With DFT (r2SCAN), we obtain for a Ga atom (bonded to 4 O; 4.00 Å from the defect) at an O vacancy holding one H (charge -1; as H on metal; the missing O was bonded to 2 In and 1 Ga; nearest metals Ga at 1.5 Å, In at 1.8 Å, In at 2.3 Å, Zn at 3.1 Å and Zn at 3.2 Å) in a-InGaZnO4 model prepared by cooling at 3 K/ps (remark: such values missed their lab check; a learned potential made the glass; it may ionize in a larger cell; metals trap two of the electrons, and in HSE06 such forms are almost never as stable as charge +1) a quadrupole coupling C_Q of ⁷¹Ga of 16.4 MHz and a field-gradient asymmetry η of 0.39. With LAK on r²SCAN geometries, we obtain for a Ga atom (neighbours O at 1.77, 1.86, 1.87 and 1.88 Å; nearest metal In at 2.76 Å; 2.41 Å from the defect) at an O vacancy (charge +2; the missing O was bonded to 2 In and 1 Ga; nearest metals In at 2.3 Å, Ga at 2.4 Å, In at 2.4 Å, In at 2.7 Å and Ga at 3.5 Å) in amorphous mixed oxide of indium, gallium and zinc in the atomic proportions 2:1:1 (remark: such values missed their lab check; a learned potential made the glass; includes a lasting rearrangement of the glass) a quadrupole coupling C_Q of ⁷¹Ga of -17.6 MHz and a field-gradient asymmetry η of 0.35. With r²SCAN with semicore states, we obtain for a Ga atom (bonded to 5 O at 1.82 to 2.10 Å) in amorphous Ga2O3 (defect-free, quenched sample 2) (remark: such values missed their lab check; a learned potential made the glass) a quadrupole coupling C_Q of ⁷¹Ga of 15.1 MHz. Calculations on a Ga atom (bonded to 4 O; 3.86 Å from the defect) at interstitial H (charge -1; as H on metal; nearest metals In at 1.9 Å, In at 2.0 Å, Zn at 2.8 Å, In at 2.9 Å and Ga at 3.2 Å) in amorphous mixed oxide of indium, gallium and zinc in the atomic proportions 1:4:1 with DFT (r2SCAN) (remark: such values missed their lab check; a learned potential made the glass; usually not the lowest form at this charge) yield a quadrupole coupling C_Q of ⁷¹Ga of 15.8 MHz and a field-gradient asymmetry η of 0.61. Calculations on a Ga atom (bonded to 4 O at 1.82 to 1.89 Å) in a-Ga-Zn-O (cation ratio Ga:Zn = 5:1) (melt-quench model no. 2, without defects) with DFT (r2SCAN) (remark: such values missed their lab check; a learned potential made the glass; the sign means little, as η is near 1) yield a quadrupole coupling C_Q of ⁷¹Ga of -9.0 MHz and a field-gradient asymmetry η of 0.90. Calculations on a Ga atom (bonded to 5 O at 1.87 to 2.03 Å) in a-In-Ga-O (cation ratio In:Ga = 1:5) (melt-quench model no. 2, without defects) with r²SCAN with semicore states (remark: such values missed their lab check; a learned potential made the glass) yield a quadrupole coupling C_Q of ⁷¹Ga of 9.3 MHz. Calculations on a Ga atom (bonded to 4 O; 3.90 Å from the defect) at an O vacancy holding one H (charge -1; as H on metal; the missing O was bonded to 2 In and 2 Ga; nearest metals In at 2.0 Å, In at 2.3 Å, Ga at 2.3 Å, Ga at 2.3 Å and In at 2.9 Å) in amorphous mixed oxide of indium, gallium and zinc in the atomic proportions 3:2:1 with DFT (r2SCAN) (remark: such values missed their lab check; a learned potential made the glass; it may ionize in a larger cell; metals trap two of the electrons, and in HSE06 such forms are almost never as stable as charge +1; the sign means little, as η is near 1) yield a quadrupole coupling C_Q of ⁷¹Ga of -16.2 MHz and a field-gradient asymmetry η of 0.91. With HSE06 on r²SCAN geometries, we obtain for a Ga atom (bonded to 6 O; to 5 O without the defect; 3.67 Å from the defect) at an O vacancy holding one H (charge -1; as H on metal; the missing O was bonded to 3 Ga; nearest metals Ga at 1.4 Å, Zn at 2.0 Å, Ga at 2.3 Å, Zn at 3.0 Å and Ga at 3.2 Å) in amorphous In-Ga-Zn oxide (In:Ga:Zn = 1:2:1) (remark: such values missed their lab check; a learned potential made the glass; metals trap two of the electrons, and in HSE06 such forms are almost never as stable as charge +1) a quadrupole coupling C_Q of ⁷¹Ga of 16.5 MHz. Calculations on a Ga atom (bonded to 4 O; 2.78 Å from the defect) at interstitial H (charge +1; as a hydroxyl; nearest metals In at 2.6 Å, In at 2.7 Å, Ga at 2.8 Å, In at 2.8 Å and Ga at 2.9 Å) in a-In-Ga-O (cation ratio In:Ga = 1:1) with HSE06 on r²SCAN geometries (remark: such values missed their lab check; a learned potential made the glass) yield a quadrupole coupling C_Q of ⁷¹Ga of -14.0 MHz. With DFT (r2SCAN), we obtain for a Ga atom (bonded to 5 O; 3.86 Å from the defect) at interstitial H (charge -1; as a hydroxyl; nearest metals Zn at 2.4 Å, Zn at 2.5 Å, Zn at 2.8 Å, In at 2.9 Å and Ga at 2.9 Å) in amorphous mixed oxide of indium, gallium and zinc in the atomic proportions 1:3:2 (remark: such values missed their lab check; a learned potential made the glass; metals trap two of the electrons, and in HSE06 such forms are almost never as stable as charge +1) a quadrupole coupling C_Q of ⁷¹Ga of -12.8 MHz and a field-gradient asymmetry η of 0.54. Calculations on a Ga atom (bonded to 4 O; 2.63 Å from the defect) at an O vacancy (charge +2; the missing O was bonded to 1 In, 1 Ga and 2 Zn; nearest metals Zn at 2.4 Å, Zn at 2.4 Å, Ga at 2.6 Å, Zn at 3.3 Å and Ga at 3.4 Å) in amorphous In-Ga-Zn oxide (In:Ga:Zn = 1:1:2) with DFT (r2SCAN) (remark: such values missed their lab check; a learned potential made the glass; includes a lasting rearrangement of the glass) yield a quadrupole coupling C_Q of ⁷¹Ga of 27.3 MHz and a field-gradient asymmetry η of 0.24. With DFT (r2SCAN), we obtain for a Ga atom (bonded to 4 O; to 5 O without the defect; 2.26 Å from the defect) at an O vacancy (charge +2; the missing O was bonded to 1 In and 2 Ga; nearest metals In at 2.2 Å, Ga at 2.2 Å, Ga at 2.3 Å, In at 3.4 Å and Zn at 3.4 Å) in amorphous mixed oxide of indium, gallium and zinc in the atomic proportions 2:3:1 (remark: such values missed their lab check; a learned potential made the glass) a quadrupole coupling C_Q of ⁷¹Ga of 17.4 MHz and a field-gradient asymmetry η of 0.76.